{"compound": "Al2 As1 B1 P2", "space_group": "P3m1, no. 156", "system": "(0001)-plane biaxial strain: +0.5%", "method": "PET-MAD-S 1.6+D3(BJ) (machine-learned potential)", "strain energy per atom [meV/atom]": 0.584, "mean biaxial stress (tension positive) [GPa]": 1.020}
{"compound": "P2 Pb1 Zn1", "space_group": "I-42d, no. 122", "system": "+3% (001) biaxial strain, out-of-plane dimension fixed", "method": "PET-OMat-S+D3(BJ) (machine-learned potential)", "strain energy per atom [meV/atom]": 17.24, "mean biaxial stress (tension positive) [GPa]": 3.630}
{"compound": "Pb4 S1 Se2 Te1", "space_group": "P2/m, no. 10", "system": "(001)-plane biaxial strain: +0.8%", "method": "BEEF-vdW", "strain energy per atom [meV/atom]": 0.763, "mean biaxial stress (tension positive) [GPa]": 0.502}
{"compound": "Sr2AsCl", "space_group": "R-3m", "system": "+3% biaxial strain in the (0001) plane", "method": "LDA", "strain energy per atom [meV/atom]": 10.10, "mean biaxial stress (tension positive) [GPa]": 1.846}
{"compound": "VGa", "space_group": "Cmcm", "system": "-0.75% biaxial strain in the (001) plane", "method": "CHGNet 0.3.0 (machine-learned potential)", "strain energy per atom [meV/atom]": 0.668, "mean biaxial stress (tension positive) [GPa]": -1.082}
{"compound": "wolframite indium tantalate", "space_group": "P2/c, no. 13", "system": "(001)-plane biaxial strain: -1%", "method": "PET-OMat-S (machine-learned potential)", "strain energy per atom [meV/atom]": 2.075, "mean biaxial stress (tension positive) [GPa]": -2.689}
{"compound": "La3 Lu1 O6", "space_group": "P3m1, no. 156", "system": "uniaxially strained by +3.6% along [0001]", "method": "r2SCAN+D3(BJ)", "strain energy per atom [meV/atom]": 6.250, "uniaxial stress σ (positive in tension) [GPa]": 3.682}
{"compound": "galena (lead(II) sulfide)", "space_group": "Fm-3m, no. 225", "system": "uniaxially strained by +1% along [110]", "method": "r²SCAN", "strain energy per atom [meV/atom]": 0.532, "uniaxial stress σ (positive in tension) [GPa]": 0.643}
{"compound": "C40 chromium disilicide", "space_group": "P6222, no. 180", "system": "uniaxially strained by +3% along [11-20]", "method": "r²SCAN", "strain energy per atom [meV/atom]": 12.59, "uniaxial stress σ (positive in tension) [GPa]": 11.24}
{"compound": "ordered In0.6Ga0.4As", "space_group": "R3m, no. 160", "system": "+3% (0001) biaxial strain, out-of-plane dimension fixed", "method": "LDA", "strain energy per atom [meV/atom]": 20.11, "mean biaxial stress (tension positive) [GPa]": 3.931}
{"compound": "PdP2O6", "space_group": "Pmna", "system": "+1.5% uniaxial strain along [100]", "method": "r²SCAN", "strain energy per atom [meV/atom]": 1.112, "uniaxial stress σ (positive in tension) [GPa]": 1.786}
{"compound": "Cu8 Ni1 Pt1", "space_group": "P4/m, no. 83", "system": "+1.6% (001) biaxial strain, out-of-plane dimension fixed", "method": "EAM (force field)", "strain energy per atom [meV/atom]": 4.899, "mean biaxial stress (tension positive) [GPa]": 3.787}